PBE gives CSiO4 [P321, no. 150] a hole effective mass m_h* harmonically averaged over directions of 1.753 m_e and a Γ-point frequency of the computational cell's topmost phonon branch of 1347 1/cm.
PBEsol predicts that CaMg3Se4 [Pm-3m, no. 221] has a hole effective mass m_h* harmonically averaged over directions of 0.320 m_e, a VRH shear modulus G of 40.08 GPa, a Hill Young's modulus E_H of 98.58 GPa, a Γ-point frequency of the computational cell's topmost phonon branch of 264.3 1/cm, a ΔH_mix relative to MgSe (Fm-3m) and CaSe (Fm-3m) of 47.86 meV per atom and a Poisson's ratio (Voigt–Reuss–Hill average) of 0.230.
r2SCAN predicts that Mg4Ti2SiGeO12 [R3, no. 146] has a hole effective mass m_h* harmonically averaged over directions of 1.638 m_e.
PBEsol gives Cs3RbO4 [C2] a hole effective mass m_h* harmonically averaged over directions of 1.659 m_e, a Γ-point frequency of the computational cell's topmost phonon branch of 836.4 1/cm and a ΔH_mix relative to CsO (Immm) and RbO (Immm) of 3.933 meV per atom.
PBE gives SnSi2Ge3 [I-4m2, no. 119] a hole effective mass m_h* harmonically averaged over directions of 0.084 m_e.
PBE+D3(BJ) predicts that a two-dimensional crystal of ZrNCl (zirconium nitride chloride) [R-3m, no. 166] (thickness of 2 layers) has a hole effective mass m_h* harmonically averaged over directions of 1.424 m_e.
PBE+D3 predicts that Na3BaSr2P3 [Amm2, no. 38] has a hole effective mass m_h* harmonically averaged over directions of 0.294 m_e and a ΔH_mix relative to NaSrP (P-62m) and NaBaP (P-62m) of 2.327 meV per atom.
PBEsol predicts that HfZrGe2O8 [P2] (remark: doubtful) has a hole effective mass m_h* harmonically averaged over directions of 2.511 m_e.
r2SCAN gives Al2GaB3N3P3 [P31m] a hole effective mass m_h* harmonically averaged over directions of 0.385 m_e.
PBE+rVV10L predicts that In4Al3GaS4Se4 [Pm, no. 6] has a hole effective mass m_h* harmonically averaged over directions of 0.318 m_e.
PBE+D3(BJ) gives a two-dimensional crystal of 1T-hafnium diselenide (thickness of 4 layers) (remark: doubtful) a hole effective mass m_h* harmonically averaged over directions of 0.181 m_e.
PBE gives BaSr4Ta2Nb2O15 [P3m1, no. 156] a hole effective mass m_h* harmonically averaged over directions of 1.458 m_e.
LAK predicts that Li12Cl9I2Br [C2/m] has a hole effective mass m_h* harmonically averaged over directions of 0.729 m_e.
mBJ gives Sn3SiO8 [Immm, no. 71] a hole effective mass m_h* harmonically averaged over directions of 1.732 m_e.
r2SCAN gives InGaS2 [Pmn2_1, no. 31] (remark: doubtful: it relaxed to a cell whose proportions differ from the given one's by over 8%) a hole effective mass m_h* harmonically averaged over directions of 0.749 m_e.
PBE+D3 gives Cs3OI [P6_3/mmc, no. 194] (remark: doubtful) a hole effective mass m_h* harmonically averaged over directions of 3.049 m_e.
r2SCAN predicts that K3NaTe2O8 [P-3m1, no. 164] (remark: doubtful) has a hole effective mass m_h* harmonically averaged over directions of 3.044 m_e.
PBE+D3(BJ) predicts that a sheet of Hf3ZrSe8 [P-3m1] (1 layer) has a hole effective mass m_h* harmonically averaged over directions of 0.173 m_e.
GLLB-SC gives Sn2GeSeTe2 [P3m1, no. 156] a hole effective mass m_h* harmonically averaged over directions of 0.250 m_e.
rev-vdW-DF2 predicts that a sheet of SnO2 [P63mc] (5 layers) (remark: doubtful) has a hole effective mass m_h* harmonically averaged over directions of 7.099 m_e.
PBEsol gives In4Al3GaP4As4 [P1, no. 1] a hole effective mass m_h* harmonically averaged over directions of 0.159 m_e and a ΔH_mix relative to InGaPAs (I212121) and InAlPAs (I212121) of 0.567 meV per atom.
LDA gives Y5Sc3In4N12 [I-4m2, no. 119] a hole effective mass m_h* harmonically averaged over directions of 0.305 m_e.
r2SCAN gives MgGeTi2O6 [R3] a hole effective mass m_h* harmonically averaged over directions of 5.046 m_e.
LDA gives ZnSiO3 [C2/m] (remark: doubtful) a hole effective mass m_h* harmonically averaged over directions of 1.862 m_e.